At the LDA level, NbTaCSi [R3m, rhombohedral] (pressure: 5 GPa) shows a density of states within about 0.2 eV of the Fermi level of 0.658 states/eV per atom and a mean Fermi velocity of 4.938 10⁵ m/s.
According to PBE+D3(BJ), NbWS2Te2 [P3m1, trigonal] (-3% strain applied along the [11-20] axis) has a density of states within about 0.2 eV of the Fermi level of 0.673 states/eV per atom, an energy relative to the unstrained cell of 8.773 meV/atom and a uniaxial stress, positive in tension of -3.871 GPa.
At the PBE level, LaNiO3 [Pm-3m] (at 2 GPa) (remark: doubtful) shows a density of states within about 0.2 eV of the Fermi level of 0.328 states/eV per atom.
At the PBEsol level, NiGeSTe [R3m, rhombohedral] shows a density of states within about 0.2 eV of the Fermi level of 0.621 states/eV per atom and a mean Fermi velocity of 6.516 10⁵ m/s.
At the PBEsol level, ordered Ta0.5Nb0.5N [P3m1, trigonal] (lattice parameters set to TaWN2 values) shows a density of states within about 0.2 eV of the Fermi level of 0.222 states/eV per atom and a mean Fermi velocity of 2.607 10⁵ m/s.
At the PBE+D3(BJ) level, romarchite (stannous oxide) ((001) in-plane biaxial strain of -2.25%) shows a density of states within about 0.2 eV of the Fermi level of 0.064 states/eV per atom, an energy relative to the unstrained cell of 9.751 meV/atom and a mean in-plane stress, positive in tension of -4.058 GPa.
At the PBE level, elemental gallium [Cmcm, orthorhombic] shows a density of states within about 0.2 eV of the Fermi level of 0.356 states/eV per atom.
According to rSCAN, B2 HfRu [Pm-3m] has a density of states within about 0.2 eV of the Fermi level of 0.189 states/eV per atom, a mean Fermi velocity of 7.733 10⁵ m/s, a shear modulus (Hill average) of 107.7 GPa, a Young's modulus (Hill average) of 276.3 GPa, an elastic constant C11 of 413.5 GPa and an elastic constant C12 of 110.8 GPa.
According to PBE, Co2NiSi6 [P-3m1] (+2.4% biaxial strain in the (11-20) plane) has a density of states within about 0.2 eV of the Fermi level of 0.254 states/eV per atom and a mean in-plane stress, positive in tension of 6.692 GPa.
At the PBEsol level, ScVAlC [P-6m2, hexagonal] (-1% strain applied along the [11-20] axis) shows a density of states within about 0.2 eV of the Fermi level of 0.513 states/eV per atom, an energy relative to the unstrained cell of 0.999 meV/atom and a uniaxial stress, positive in tension of -2.215 GPa.
According to WC, Cd3BN3 [P4/mmm, tetragonal] has a density of states within about 0.2 eV of the Fermi level of 0.083 states/eV per atom.
At the r²SCAN level, AgCrWS4 [P2/m, monoclinic] shows a density of states within about 0.2 eV of the Fermi level of 0.288 states/eV per atom, a spin polarisation near the Fermi level of -70.37 % and a largest spin moment on one atom of 2.643 μB.
According to r²SCAN, B3SbN2As2 [P3m1, trigonal] has a density of states within about 0.2 eV of the Fermi level of 0.145 states/eV per atom.
According to PBEsol, PtNi3Al4 [P4/mmm, tetragonal] has a density of states within about 0.2 eV of the Fermi level of 0.412 states/eV per atom.
Experimentally, CoFe (Pm-3m) has an ordered moment of 2.9 μB (for Fe). At the PBE level, B2 CoFe shows a density of states within about 0.2 eV of the Fermi level of 0.719 states/eV per atom, a spin polarisation near the Fermi level of -61.61 % and a largest spin moment on one atom of 2.770 μB.
At the PBE level, TaNb4CN4 [Amm2] (at 8 GPa) shows a density of states within about 0.2 eV of the Fermi level of 0.322 states/eV per atom.
According to PBEsol, WMo2 [Fmmm] (+2.4% shear strain between [100] and [001]) has a density of states within about 0.2 eV of the Fermi level of 0.572 states/eV per atom, a mean Fermi velocity of 7.289 10⁵ m/s, an energy relative to the unstrained cell of 3.450 meV/atom and a shear stress of 2.957 GPa.
At the AM05 level, SrMnNO2 [P4/mmm, tetragonal] shows a density of states within about 0.2 eV of the Fermi level of 0.327 states/eV per atom, a spin polarisation near the Fermi level of 39.36 % and a largest spin moment on one atom of 1.908 μB.
According to LDA, ordered TiS1.5Se0.5 [P3m1, trigonal] ((0001) in-plane biaxial strain of +1.5%) (remark: doubtful) has a density of states within about 0.2 eV of the Fermi level of 0.204 states/eV per atom.
At the PBE level, a two-dimensional crystal of ordered W0.5Mo0.5TeS (biaxial strain ε∥ = +1.2%) shows a density of states within about 0.2 eV of the Fermi level of 0.335 states/eV per atom, an energy relative to the unstrained cell of 3.841 meV/atom and a mean in-plane stress, positive in tension of 1.446 N/m.
At the PBE level, BaNiSTe [Pmm2, orthorhombic] (pressure: 4 GPa) (remark: doubtful: the average over energy may be far from the value at the Fermi level itself, and can even change the other way) shows a density of states within about 0.2 eV of the Fermi level of 0.568 states/eV per atom.
According to optB86b-vdW, Ti3C2 [R3m, rhombohedral] ((0001) in-plane biaxial strain of +3%) has a density of states within about 0.2 eV of the Fermi level of 0.459 states/eV per atom.
At the vdW-DF-C09 level, Ni2Al [P-3m1, trigonal] ((11-20) in-plane biaxial strain of +2%) shows a density of states within about 0.2 eV of the Fermi level of 0.530 states/eV per atom.
According to PBEsol, BaMnPbBi [Imm2, orthorhombic] has a density of states within about 0.2 eV of the Fermi level of 0.635 states/eV per atom, a spin polarisation near the Fermi level of 1.00 % and a largest spin moment on one atom of 3.941 μB.
At the PBE level, Sr2TiIrS6 [I4/m, tetragonal] shows a density of states within about 0.2 eV of the Fermi level of 0.438 states/eV per atom.
At the revPBE level, Nb6InPb [Pm-3, cubic] shows a density of states within about 0.2 eV of the Fermi level of 1.508 states/eV per atom.
At the PBE level, dicobalt silicide [P63/mmc, hexagonal] (pressure: 10 GPa) shows a density of states within about 0.2 eV of the Fermi level of 0.864 states/eV per atom.
According to r²SCAN, ordered PtNiSi0.5Ge1.5 [Pm, monoclinic] ((010) in-plane biaxial strain of +3%) has a density of states within about 0.2 eV of the Fermi level of 0.311 states/eV per atom, an energy relative to the unstrained cell of 15.96 meV/atom and a mean in-plane stress, positive in tension of 5.329 GPa.
At the GFN1-xTB (tight binding) level, TaSi3C2Ge2 [P3m1, trigonal] (pressure: 12 GPa) shows a density of states within about 0.2 eV of the Fermi level of 0.486 states/eV per atom.
According to PBE, ordered Sn0.1Si0.4Ge0.5 [R3m, rhombohedral] (-1.6% strain applied along the [0001] axis) has a density of states within about 0.2 eV of the Fermi level of 0.055 states/eV per atom.
According to PBE, CoRu3Si4 [Pm, monoclinic] has a density of states within about 0.2 eV of the Fermi level of 0.624 states/eV per atom, a spin polarisation near the Fermi level of -2.78 % and a largest spin moment on one atom of 0.477 μB.
At the PBEsol level, FePtNi3 [I4mm, tetragonal] ((001) in-plane biaxial strain of +2%) shows a density of states within about 0.2 eV of the Fermi level of 1.427 states/eV per atom, a spin polarisation near the Fermi level of -70.97 % and a largest spin moment on one atom of 2.821 μB.